Computed values

According to HSE06 hybrid DFT, the Vac_O–C_Si complex in quartz (SiO₂) [P3₂21] (net spin 0 μB at charge -2 and 1 μB at charge -3, in a metastable form at charge -2) (remark: it has rearranged away from the named sites; an unsure charge correction; one vibration describes it poorly; such barriers missed their lab check, and real ones can be far lower) has a classical electron capture barrier at charge -2 from the configuration coordinate diagram of 1.41 eV.